DFT results

With DFT (PBEsol), we obtain for LaLu2Zn (P4mm) a mean ρ<sub>0</sub> × λ over crystal directions of 16.69 10⁻¹⁶ Ω m², a ρ<sub>0λ</sub> within the basal plane of 14.04 10⁻¹⁶ Ω m², a ρ<sub>0λ</sub> along c of 26.83 10⁻¹⁶ Ω m², a polycrystalline Poisson's ratio ν (Hill average) of 0.249, a speed of sound (longitudinal, polycrystalline) of 3.152 km/s and an isotropic aggregate V<sub>S</sub> of 1.821 km/s.